Calculated properties

We ran r2SCAN on MgZnO2 in space group Pmc2₁ doped to 2.6×10²¹ cm⁻³ with Sb on the Zn sublattice (12.5% of sites) (ordered alloy, periodic array of neutral dopants, at the undoped r2SCAN lattice, site symmetry m, no spin-orbit coupling) (remark: not checked against measurements; the host is distorted throughout the cell; another form is close in energy, and other methods may prefer it) and found that its magnetic moment per dopant is 1 μB, its magnetic moment on Sb is 0.37 μB and its magnetic moment on Sb's neighbors is 0.23 μB.
We ran rev-vdW-DF2 on interstitial O at the coincidence interface of C54 TiSi2(001) with two sheets of graphene (one solute atom per 0.59 nm², matched at 1:4 surface cells, rotated by 0.1°, graphene strained by -2.8% and -3.4%, with a the shortest axis and c the longest) (remark: the same calculation in r2SCAN missed its lab check; an idealized interface, with no sites tried inside the graphene; on the faces it's nearly two separate defects; the fracture surfaces are metastable) and found that its Rice-Wang change in the work of separation per solute atom (negative if embrittling) (solute on the TiSi2 fracture surface) is -0.68 eV.
We ran r2SCAN on vacancy-assisted Cd migration in Ni-Al compound NiAl (Pm-3m, #221) (on Al's site, paired with a vacancy of Al) and found that its Bader charge of Cd (at the transition state) is 0.04 e, its magnetic moment of Cd (at the transition state) is 0 μB, its relaxation volume (at the transition state) is 6.3 Å³, its shortest Cd-Ni distance (at the transition state) is 2.56 Å and its shortest Cd-Al distance (at the transition state) is 2.82 Å.
We ran PBEsol on zinc blende GaN with Ca on 33.3% of the cation sites and Nb on 16.7% of the cation sites (stress-free, one quasi-random Ga24Ca16Nb8N48 cell) (remark: the same calculation in HSE06 missed its lab check) and found that its calculated band gap (counting any defect levels) is 0.84 eV.
We ran r2SCAN+rVV10//rev-vdW-DF2 on the reaction Ru(CH2CHCHCH2)(PhEt)* + O* → Ru(CH2CHCHCH2)* + cyclo[C(CH2CH3)CH(O)CHCHCHCH]* on Ru(10-15) precovered with 5.9 O per nm² (1.69 nm² cell, PhEt: ethylbenzene) (remark: the same calculation in rev-vdW-DF2 missed its lab check on clean surfaces' barriers; the layer rearranges into a higher form than its reference, and a lower one may exist; the search may have missed a lower arrangement of the layer; the clean surface's value is doubtful; only an estimate, as no saddle converged; the clean surface's cell may differ in width; it binds differently on the clean surface) and found that its energy of the transition state less that on the clean surface, both relative to the gas is 0.96 eV.
When the Ge_{Y}–O_{i} pair in bixbyite O3Y2 (charge +2, spin 1/2, on the Y site with 6 O at a mean 2.28 Å, about C1 symmetry, nucleus: Y with 7 O at 2.23 to 2.54 Å, 2.26 Å from the atom with the most spin) is calculated with HSE06, the net spin on the atom (in its Voronoi cell) is -0.011 electrons, the net s spin on the atom (in its PAW sphere) is -0.001 electrons, the net p spin on the atom (in its PAW sphere) is -0.006 electrons, the net d spin on the atom (in its PAW sphere) is -0.013 electrons and the net f spin on the atom (in its PAW sphere) is -0.001 electrons.
We ran ωB97M-V/C-PCM//B3LYP-D4 on Si–O bond cleavage by aqueous F⁻ in the low-k organosilicate cluster model Si(CH3)(OH)2-OSiH3 (2 further explicit waters, etchant at 1 mol/L, associative path) (remark: this method missed its lab check; the change with temperature is unreliable) and found that its log10 of the Eyring rate per bond in s⁻¹ (80 °C, 1 mol/L of etchant) is 4.3.
We ran r2SCAN on r2SCAN+rVV10 geometries on the reaction Si-C + CH3OH → Si-OCH3 + H-C of one molecule with one Si-C bond in amorphous SiOCN with 11% H (modelled as Si40O40N18C10H14) (at one 1.86 Å bond picked as typical, with the attacked Si bonded to 2 O, 1 N and 1 C, and the leaving C to 2 H and 2 Si at angles of 109°, 110° and 112° to the bond) (remark: the same calculation in r2SCAN+rVV10 missed its lab check on reaction energies; the glass is a bond-switching model; other bonds change too) and found that its reaction energy (from the free gas and the empty glass, negative if favourable) is 1.77 eV.
When one impact of a neutral 5 eV H atom on monolayer of WS2 (incident along the normal, on a line that passes 0.49 Å from S at the top and 1.42 Å from W 1.6 Å below the top, slab at 0 K, depths below the host's highest atom, negative above it) is calculated with r2SCAN molecular dynamics (remark: one trajectory, not a mean), the gain in potential energy (at 75.2 fs) is 0.25 eV.
We ran rev-vdW-DF2 on a bilayer of GaSe-type GaInSe2 (Se-Ga-In-Se from the bottom) on ZrSe2 in AbC CaaC stacking (sites lettered from the bottom, anions in capitals, strained to a common lattice) (remark: not checked against measurements; sensitive to the choice of valence shells) and found that its energy relative to AbC AbbA stacking is 86.87 meV per unit cell and its interlayer spacing between the facing atomic planes is 3.699 Å.
We ran r2SCAN+rVV10 on terbium-doped Hf0.5Zr0.5O2 in the polar Pca2_1 phase, Tb on 6.25% of cation sites with compensating V_O on 1.56% of O sites (stress-free, one quasi-random Hf15Zr15Tb2O63 cell, single domain, axis 1 the long one and 3 along the polarization as counted from fluorite) (remark: not checked against measurements) and found that its piezoelectric constant d33 is -2.6 pm/V, its piezoelectric constant d31 is -1.7 pm/V, its piezoelectric constant d32 is -2.8 pm/V, its piezoelectric constant d15 is -2.3 pm/V, its piezoelectric constant d24 is 7.5 pm/V and its piezoelectric constant d33,f of a clamped film (along c) is -4.04 pm/V.
When an ordered monolayer of the thiol C18H38S (R-SH → RS* + H*, R = octadecyl, H* on a surface anion) on adsorbate-free β-phase Ga2O3(010) is calculated with BEEF-vdW on rev-vdW-DF2 geometries (remark: not checked against measurements; the uncoated surface has a lower, rebuilt form; a small difference, which magnifies errors; at one density or more, includes a rearrangement of the surface), the reaction energy per added molecule (on going from 1.46 to 2.91 per nm², negative if favourable) is -2.5 eV.
When H migration at Pt(111) (toward the bulk) (the most weakly bound atom of an adsorbed layer of 10.6 H atoms/nm² (5 per cell), with the others left on the surface, from its most stable site on the surface to that up to 2.15 Å deep) is calculated with RPBE on rescaled rev-vdW-DF2 geometries (remark: not checked against measurements), the overall barrier (without zero-point energy) is 0.80 eV.
When gaseous HNO3 (name: nitric acid) is calculated with binary-encounter-Bethe (BEB) theory on G0W0 levels//ωB97X-D3(BJ) (remark: not checked against measurements), the electron-impact ionization rate coefficient (Maxwellian electrons, kT = 2 eV) is 4e-17 m³/s, the electron-impact ionization rate coefficient (Maxwellian electrons, kT = 3 eV) is 4.9e-16 m³/s, the electron-impact ionization rate coefficient (Maxwellian electrons, kT = 5 eV) is 4.5e-15 m³/s and the electron-impact ionization rate coefficient (Maxwellian electrons, kT = 10 eV) is 3e-14 m³/s.
When the CH4/NiO(100) adsorption system with a bare substrate (coverage 0.73 per nm², intact) is calculated with r2SCAN+rVV10 (remark: no Hubbard U), the net Bader charge on the adsorbate is 0.00 e, the vacuum level shift on adsorption is -0.11 eV and the magnitude of the adsorbate's Hirshfeld spin moment is 0.01 μB.
We ran rev-vdW-DF2 on the decomposition of chemisorbed or physisorbed CH2C(CH)CH2 to surface-bound CH2C(C)CH2 and H on Al/Ru-terminated RuAl(110) (remark: not checked against measurements) and found that its reaction energy (each species adsorbed separately) is -0.03 eV.
We ran r2SCAN on Ta at the coincidence interface of Rh(111) with N-terminated wurtzite AlN(000-1) (most stable site, one solute atom per 0.75 nm², matched at 4:3 surface cells, rotated by 30°, AlN strained by -0.1% and -0.1%) (remark: an idealized interface, with no sites tried inside the AlN) and found that its shortest Ta-N distance from the solute is 2.31 Å, its shortest Ta-Rh distance from the solute is 2.61 Å, its shortest Ta-Al distance from the solute is 2.89 Å, its Bader charge of the Ta solute is 1.87 e, its Hirshfeld magnetic moment of the Ta solute is 0.00 μB and its Voronoi volume of the Ta solute is 13.1 Å³.
We ran harmonic transition-state theory on r2SCAN+rVV10//rev-vdW-DF2 on CH3CH(CH3)OH(ads) → CH3C(CH3)OH(ads) + H(ads) on Mo(110) at a CO precoverage of 10.7 nm⁻² (1.12 nm² cell) (remark: the same calculation in rev-vdW-DF2 missed its lab check on clean surfaces' barriers; the barrier may be too high, as the path starts above the reactants' lowest state; the layer rearranges into a higher form than its reference, and a lower one may exist; the barrier may be too low, as DFT didn't follow the whole path; may be too fast, as any rise to the separated fragments isn't counted) and found that its log10 of the forward rate constant in s⁻¹ (200 °C) is -0.8, its log10 of the forward rate constant in s⁻¹ (300 °C) is 1.2, its log10 of the forward rate constant in s⁻¹ (400 °C) is 2.6 and its log10 of the reaction probability per collision from the gas (300 °C, if the layer doesn't block it) is -12.6.
We ran HISS + transition-state theory with r2SCAN prefactors on a substitutional chlorine impurity (Cl_O) in an amorphous oxide of In and Zn in the atomic ratio 1:2 (mean over sites) (remark: a learned potential made the glass; not checked against measurements; a lower hop is often missed; one hop doesn't show how mobile it is) and found that its log10 of the lowest-barrier hop's rate per second (charge +1, Cl moves to another place, at 100 °C) is -13.7, its log10 of the lowest-barrier hop's rate per second (charge +1, Cl moves to another place, at 250 °C) is -6.1 and its log10 of the lowest-barrier hop's rate per second (charge +1, Cl moves to another place, at 400 °C) is -1.9.
When an O atom (neighbours Ga at 1.93 Å (which has 4 O), In at 2.20 Å (4 O), In at 2.31 Å (6 O), In at 2.35 Å (6 O); 2.48 Å from the defect) at an O vacancy with one H 3.6 Å away (charge 0; as H on metal; the missing O was bonded to 1 In, 1 Ga and 1 Zn; the metals nearest to the vacant site are In at 1.9 Å, In at 2.0 Å, In at 2.1 Å, In at 3.3 Å and In at 3.8 Å) in a-InGaZnO (In:Ga:Zn = 2:1:2) is calculated with r2SCAN (remark: a learned potential made the glass; this form is never the stable one in HSE06), the net s spin on the atom (in its PAW sphere) is 0.006 electrons and the net p spin on the atom (in its PAW sphere) is 0.053 electrons.
We ran r2SCAN+rVV10 on the reaction N-Si(SiCl3)Cl2* + NH2 → N-Si(SiCl3)Cl(NH2)* + Cl (ligand's substitution by a radical; following N-H* + Si2Cl6 → N-Si(SiCl3)Cl2* + HCl; the grafted Si is bonded to one NH of the surface; SiCl3 = trichlorosilyl) on β-Si3N4(0001) with 6.0 NH2 and 6.0 NH per nm² (1.50 nm² cell) and found that its Si-N distance at the transition state (a bond that the reaction forms) is 2.69 Å and its Si-Cl distance at the transition state (a bond that the reaction breaks) is 2.07 Å.
When an In atom (bonded to 6 O at 2.11 to 2.27 Å) in amorphous oxide of In and Zn in the atomic ratio 5:1 (defect-free, quenched sample 7) is calculated with LAK on r2SCAN geometries (remark: such values missed their lab check, which had only other elements; a learned potential made the glass), the quadrupole coupling C_Q of ¹¹⁵In is 122 MHz.
We ran RPBE//rev-vdW-DF2 on the reaction AlH3(N(CH3)3)* → AlH3* + N(CH3)3* on Al/Ir-terminated IrAl(110) precovered with 6.8 Cl per nm² (1.02 nm² cell) (remark: any barrier to entering the layer is left out) and found that its energy of the transition state relative to the gas-phase reactant is -1.50 eV.
We ran ωB97M-V/SMD//B3LYP-D4 on the F⁻-mediated aqueous cleavage, with NH4⁺, of the Si-Si bond of SiH(OH)-Si on a cage edge, in a ten-atom silicon cluster model capped with H mimicking a (100) face (3 further explicit waters, etchant at 1 mol/L, its parts already together, associative path) (remark: this method missed its lab check; the change with temperature is unreliable; B3LYP-D4 and ωB97M-V disagree, so the saddle may be misplaced) and found that its Gibbs energy barrier at 80 °C (largest rise from the reactants or any minimum reached first) is 53.3 kJ/mol and its log10 of the Eyring rate per bond in s⁻¹ (80 °C, 1 mol/L of preassociated etchant) is 5.0.